Crystal & Space group & Functional & Result & experiment \\
\hline
MoO$_3$ & Pc, No. 7 & r2SCAN and r2SCAN+rVV10 & ε$_∞$ 5.52; ionic part of the relative permittivity 26.4; index of refraction (n) 2.35; birefringence 0.605; sub-bandgap reflectance 0.162; electronic polarizability volume 7.26 Å³ per formula unit & MoO3 (Pnma): electronic permittivity 5.31, refractive index 2.3 \\
PbSn(PO4)2 & P21/c & HSE06 & ε$_∞$ 3.14; index of refraction (n) 1.77; birefringence 0.017; sub-bandgap reflectance 0.077; electronic polarizability volume 15.8 Å³ per formula unit & - \\
KNO$_2$ & Cm, No. 8 & HSE06 & ε$_∞$ 2.01; index of refraction (n) 1.42; birefringence 0.218; sub-bandgap reflectance 0.030; electronic polarizability volume 4.34 Å³ per formula unit & KNO2 (R-3m): refractive index 1.466 (at 589 nm, in the basal plane) \\
NaCl-type PrN & - & HSE06 & ε$_∞$ 11.8; index of refraction (n) 3.43; birefringence 0.000; sub-bandgap reflectance 0.301; electronic polarizability volume 6.63 Å³ per formula unit & - \\